At the PBEsol level, CrTiMo2N4 [P2/m, monoclinic] (remark: doubtful: it includes the strain energy of another functional's geometry) shows a formation enthalpy of -0.79 eV/atom.
At the rev-vdW-DF2 level, PbTiCSn [P3m1] shows a mean density of states in a window of roughly ±0.4 eV centred on E_F of 0.510 states/eV per atom.
According to PET-OMat-S (machine-learned potential), lonsdaleite-type Sn has a softest optical mode frequency at q = 0 (negative if unstable) of 29.84 cm⁻¹.
At the PBE level, InSc3N4 [R-3m, rhombohedral] (-1.5% strain applied along the [1-100] axis) shows a total energy per atom referenced to zero strain of 2.998 meV per atom and a uniaxial normal stress (compression negative) of -5.258 GPa.
According to PBE, GeSi3 [Cm, monoclinic] (+1% strain applied along the [001] axis) has a V/N of 23.1 Å³/atom.
At the PBEsol level, SnNb3 [Pm-3m, cubic] (remark: doubtful) shows an average Fermi velocity of 3.010 10⁵ m/s.
At the mBJ level, ScGaO3 [R3c, rhombohedral] (keeping the GaAlO3 lattice) shows a CBM effective mass of 2.57 m₀.
According to MACE-MPA-0 (machine-learned potential), PbHgZnS3 [P3m1] has a softest optical mode frequency at q = 0 (negative if unstable) of 17.44 cm⁻¹.
According to r²SCAN, Al2Ga2PAs3 [P-4m2, tetragonal] ((001) in-plane biaxial strain of +0.5%) (remark: without LO-TO splitting) has an ω_max(Γ) of 423 cm⁻¹.
According to PBEsol, CoCuAl3 [I4mm] has a ρ_calc of 5.231 g/cc, a mean nearest-neighbour distance of 2.492 Å, a cell length a of 2.839 Å, a c-axis length of 16.02 Å and a ⟨d⟩ from the Co site to its 13 NNs of 2.608 Å.
At the MACE-MPA-0 (machine-learned potential) level, CoPd2Mn [Cm] shows a G_H of 53.49 GPa, an isotropic Young's modulus in the Voigt–Reuss–Hill (VRH) scheme of 142.0 GPa, a VRH Poisson's ratio of 0.327, a longitudinal acoustic velocity (polycrystalline average) of 4.682 km/s, an isotropic aggregate V_S of 2.372 km/s and a Debye temperature from elastic constants of 326.4 K.
At the PBE level, Mo3NbTa [R3m, rhombohedral] (+3.6% strain applied along the [1-100] axis) shows a mean density of states in a window of roughly ±0.2 eV centred on E_F of 0.552 states/eV per atom, a total energy per atom referenced to zero strain of 13.47 meV per atom and a uniaxial normal stress (compression negative) of 7.053 GPa.